{"formula": "[MoF3(OH)(H2O)2]− in water", "case": "octahedral, quartet", "xc": "ωB97M-V/SMD//B3LYP-D4 with no outer waters", "lowest Wiberg bond order from Mo to F": 0.44, "highest Wiberg bond order from Mo to F": 0.48, "Wiberg bond order from Mo to hydroxide": 0.58, "lowest Wiberg bond order from Mo to water": 0.24, "highest Wiberg bond order from Mo to water": 0.26}
{"formula": "[MoF4(H2O)2]− in water", "case": "octahedral, quartet", "xc": "ωB97M-V/SMD//B3LYP-D4 with no outer waters", "lowest Wiberg bond order from Mo to F": 0.44, "highest Wiberg bond order from Mo to F": 0.49, "Wiberg bond order from Mo to water": 0.27}